[Fe(C3H4N2)2(H2O)4]²⁺ dissolved in water, octahedral, quintet, ligand bound by 2 ring N, protonated at ring N ×2; ligand, in any protonation state: pyrazole by ωB97M-V/SMD//B3LYP-D4 with no outer waters → IAO partial charge of Fe 1.41 e, mean intrinsic atomic orbital charge per pyrazole ligand 0.12 e, mean IAO partial charge on the H₂O ligands 0.09 e, highest IAO charge on any H atom 0.435 e, integrated spin density on Fe 3.79